compound & symmetry & case & functional & remark & result \\
\hline
OH⁻-mediated In–O bond scission in the In$_{2}$O$_{3}$ model cluster In(OH)$_{2}$(H$_{2}$O)-OIn(OH)$_{2}$(H$_{2}$O) in water & - & 3 further explicit waters, etchant at 1 mol/L, hydrolysis & ωB97M-V/C-PCM//B3LYP-D4 & this method missed its lab check; the change with temperature is unreliable; the metal has fewer neighbors than in many solids, so may react far more easily than its film; the metal may hold too few waters; ωB97M-V's barriers on metals are below measured ones; forms with a further bridge, which can be much lower, were left out & log₁₀(k$_{TST}$/s⁻¹) per bond (80 °C, [etchant] = 1 M) 9.0 \\
cubic TiSrO$_{3}$ & - & Ti-site Nb, with the pure elements as reservoirs & r2SCAN with HSE06 band edges & not checked against measurements & defect formation energy E^f for a mid-gap Fermi level 0.00 eV; most stable charge state with the Fermi level at midgap 1 e \\
amorphous In-Ga-Zn-O (In:Ga:Zn = 1:1:2) & - & In atom (bonded to 5 O; 3.28 Å from the defect) at interstitial H (charge +1; as a hydroxyl; nearest metals Ga at 2.4 Å, Ga at 2.6 Å, In at 2.8 Å, Zn at 3.1 Å and In at 3.3 Å) & r2SCAN & such values missed their lab check, which had only other elements; a learned potential made the glass & ¹¹⁵In C_Q -126 MHz; quadrupolar asymmetry parameter η$_{Q}$ 0.84 \\
unmodified WO$_{3}$(001) in the monoclinic phase & - & ordered monolayer of the carboxylic acid C12H24O3 (R-COOH → RCOO* + H*, R = 11-hydroxyundecyl, H* on a surface anion) & rev-vdW-DF2 & this kind of calculation missed its lab check; at one density or more, protons moved, so the layer isn't quite the equation's product & surface density that minimises the energy per molecule, of the two values 1.84 and 3.69 3.69 molecules/nm² \\
unmodified copper (111) & - & ordered monolayer of the thiol C10H5F17S (R-SH → RS* + ½ H2, R = 1H,1H,2H,2H-perfluorodecyl) & rev-vdW-DF2 & not checked against measurements; without the metal adatoms that real thiolates bind; a small difference, which magnifies errors & differential reaction energy per molecule from 2.60 to 3.04 molecules/nm² (negative = favorable) -3.2 eV; differential reaction energy per molecule from 3.04 to 3.64 molecules/nm² (negative = favorable) -1.6 eV \\
gas-phase reaction Al(CH2CHCH2)I2 → AlI2 + CH2CHCH2 & - & - & optB88-vdW//PBE0-D3(BJ) & not checked against measurements & ΔH$_{r}$(T = 298 K) 232.6 kJ/mol \\
ZB InAs & - & In-site Ir & DD-RSH-CAM & - & Ir–As nearest-neighbour bond length for charge +2 2.37 Å; distance of the Ir atom from the lattice site, charge +2 0.06 Å; Ir–As nearest-neighbour bond length for charge +1 2.39 Å; distance of the Ir atom from the lattice site, charge +1 0.02 Å; Ir–As nearest-neighbour bond length for charge 0 2.38 Å; distance of the Ir atom from the lattice site, charge 0 0.19 Å \\
water-induced Si–Ge bond scission in aqueous SiF$_{3}$-GeH$_{3}$ (a molecular model of SiGe) & - & 3 further explicit waters, in pure water, associative path & ωB97M-V/C-PCM//B3LYP-D4 & this method missed its lab check; ωB97M-V's barriers for Ge and SiGe are far above those from measured etch rates & Gibbs energy of activation at 25 °C taken as the largest increase from the reactants or any preceding minimum 86.2 kJ/mol; log10 of the reaction rate per bond in 1/s from the Eyring equation for pure water at 25 °C -2.3 \\
bare W(110) & - & reaction [C2H3O2]* + Mo(MeCp)(CO)2(NO) → [C2H3O2]Mo(MeCp)(CO)(NO)* + CO (Mo(MeCp)(CO)2(NO) = dicarbonyl(methylcyclopentadienyl)(nitrosyl)molybdenum) at a full inhibitor layer of acetic acid (bound by AcOH → C2H3O2* + ½ H2; 7.4 per nm²), 1.48 nm² cell, gas at 10 Pa & transition-state theory on optB88-vdW//r2SCAN+rVV10 & not checked against measurements; an unconfirmed saddle; with estimated vibrations & log10 of the site-normalised net rate (s⁻¹) at 150 °C, parallel reactions not considered -17.8; log10 of the site-normalised net rate (s⁻¹) at 250 °C, parallel reactions not considered -15.4; log10 of the site-normalised net rate (s⁻¹) at 350 °C, parallel reactions not considered -13.7 \\
wurtzite Ga$_{0.75}$Sc$_{0.25}$N:O with 6.25% anion-site substitution and 2.08% of cation sites vacant for charge compensation & - & stress-free, one quasi-random Ga35Sc12N45O3 cell, single domain & r2SCAN & not checked against measurements & elastic constant C$_{11}$ 284 GPa; elastic constant C$_{12}$ 130 GPa; elastic constant C$_{13}$ 113 GPa; elastic constant C$_{33}$ 252 GPa; elastic constant C$_{44}$ 76 GPa \\
alpha-Al2O3 & R-3c & Cl on O's site next to a vacancy of Al, charge +1, spin 1/2, about C1 symmetry & DD-PBE0 on HSE06 geometries & the ground state is unsure & spin population summed over all Al atoms 0.00 electrons; spin population summed over all Cl atoms 0.17 electrons; spin population summed over all O atoms 0.84 electrons \\
MoO on the Mo/Si-terminated (110) surface of tetragonal MoSi$_{2}$ & - & - & optB88-vdW//rev-vdW-DF2 & the same calculation in rev-vdW-DF2 missed its lab check & formation energy w.r.t. Mo(s) + H$_{2}$O(g) + H$_{2}$(g) 0.54 eV \\
solid Ru(cod)(C7H7F) (C7H7F has SMILES Cc1ccc(F)cc1) & - & molecular crystal, space group P21/c, 4 formula units per primitive cell, an ordered model of a disordered crystal & rev-vdW-DF2 & - & mean Ru-C bond length 2.207 Å; intermolecular d$_{min}$(C···H) 2.60 Å; minimum intermolecular H–H distance 2.20 Å; minimum intermolecular C–C distance 3.49 Å \\
the gas-phase dissociative ionization e⁻ + BiI2 → BiI + I⁺ + 2 e⁻ & - & - & ωB97M-V//ωB97X-D3(BJ) & not checked against measurements & E$_{th}$ (thermochemical, 0 K) 11.94 eV \\
interstitial oxygen in amorphous indium gallium zinc oxide (In:Ga:Zn = 4:2:3) & - & at a site where it rests at charge 0 as a peroxide ion, with O bonded to In at 2.12 Å, In at 2.20 Å, In at 2.55 Å, and O bonded to Zn at 1.94 Å, In at 2.18 Å, Ga at 2.23 Å, Fermi level at the conduction band minimum, against ½O2 & r2SCAN & a learned potential made the glass; not checked against measurements, and a related check on crystals missed; one site in one model & energy of formation for charge state 0 0.77 eV \\
Σ9 (771)/(-5-57) asymmetric tilt CSL boundary about the [1-10] axis in fcc Ag & - & - & r2SCAN & not checked against measurements & work of separation of the perfect crystal along the grain boundary planes 2.06 J m-2 \\
gaseous Cu2(C9H19N2O)2 in the saturated vapor over solid Cu2(C9H19N2O)2 (C9H19N2O has SMILES CCOC(=NC(C)C)[N-]C(C)C) & - & molecular crystal, space group P21/c, 2 formula units per primitive cell & r2SCAN-D4//rev-vdW-DF2 & the same calculation in rev-vdW-DF2 missed its lab check on differences between like compounds; melting and decomposition are ignored; this method overstates metal-organics' vapor pressures, on average over tenfold; a very soft mode may overstate the entropy and pressure & mole fraction at the temperature giving a vapor pressure of 1 Torr 1 \\
gas-phase ion-pair formation e⁻ + GeH3(vinyl) → GeH2(vinyl)⁺ + H⁻ + e⁻ & - & - & PBE0-D3(BJ)//ωB97X-D3(BJ) & not checked against measurements & E$_{th}$ (thermochemical, 0 K) 9.94 eV \\
Ge(110), with one H on each top Ge atom & - & etch step (*Ge)(*GeH)2GeF + HF(g) + NH3(g) → (*Ge)(*GeH)GeF2 + *GeH2 + NH3(g) (HF breaking the Ge-Ge chain bond, with NH3 as the proton's relay), 1.36 nm² cell & r2SCAN+rVV10 & - & Ge-F distance at the transition state (a bond that the reaction forms) 1.83 Å; N-H distance at the transition state (a bond that the reaction forms) 1.01 Å; Ge-H distance at the transition state (a bond that the reaction forms) 1.70 Å; fluorine–hydrogen separation in the transition state for the bond that breaks 2.19 Å; nitrogen–hydrogen separation in the transition state for the bond that breaks 1.76 Å; scissile Ge–Ge bond length in the transition-state geometry 2.83 Å \\
non-crystalline SiO$_{2}$ with 4.1 surface OH per nm² & - & reaction O-H* + O-Mg(C5H5)* → (O)2Mg* + CpH (later ligand exchange; following O-H* + MgCp2 → O-Mg(C5H5)* + CpH; the grafted Mg is bonded to one O and one OH of the surface), 1.45 nm² cell & transition-state theory on HSE06-D3(BJ)//r2SCAN+rVV10 & r2SCAN+rVV10 missed its lab check on barriers; one patch of a glass that a learned potential made; the products lie above the transition state & log10(k/s⁻¹) at 100 °C 5.1; log10(k/s⁻¹) at 200 °C 6.7; log10(k/s⁻¹) at 300 °C 7.8; log10(k/s⁻¹) at 400 °C 8.5 \\
amorphous Ga-Zn-O with Ga:Zn = 1:1 & - & Zn atom (neighbours O at 1.98, 2.03, 2.07, 2.09 and 2.16 Å; nearest metal Ga at 2.92 Å; 4.75 Å from the defect) at an O vacancy holding one H (charge 0; as H on metal; the missing O was bonded to 2 Ga and 1 Zn; nearest metals Ga at 1.8 Å, Ga at 2.0 Å, Zn at 2.4 Å, Ga at 3.6 Å and Ga at 3.7 Å) & HSE06 on r2SCAN geometries & a learned potential made the glass; this form is never the stable one in HSE06 & s contribution to the local spin moment in the PAW sphere 0.002 electrons; p-orbital spin population in the atom's PAW sphere 0.002 electrons; d spin density integrated over the atom's PAW sphere 0.002 electrons \\
interstitial C near the SiO$_{2}$/4H-SiC interfaces on both polar faces & - & 2.2 Å into the amorphous SiO2 from interface 2, the C face, (000-1), of 4H-SiC against SiO2, bonded to 2 O + 1 Si at charge +2, bonded to 1 O + 2 Si at charge -2 & HSE06 & one site in one model; includes a wider rearrangement of the stack; this method missed its lab check & (0/-1) charge transition level above the VBM of amorphous SiO$_{2}$ 5.31 eV; (0/-1) charge transition level below the CBM of amorphous SiO$_{2}$ 2.16 eV \\
CH$_{2}$CCH$_{2}$ on Ir(111) & - & - & rev-vdW-DF2 & this method missed its lab check on binding energies & free energy of adsorption with harmonic vibrational contributions at 200 °C and 10 Pa -1.29 eV; free energy of adsorption with harmonic vibrational contributions at 300 °C and 10 Pa -1.01 eV; free energy of adsorption with harmonic vibrational contributions at 400 °C and 10 Pa -0.74 eV \\
gas-phase dissociative ionization e⁻ + GeMeEt → GeMe⁺ + C2H5 + 2 e⁻ & - & - & B2GP-PLYP-D3(BJ)//ωB97X-D3(BJ) & not checked against measurements & E$_{th}$ (thermochemical, 0 K) 9.50 eV \\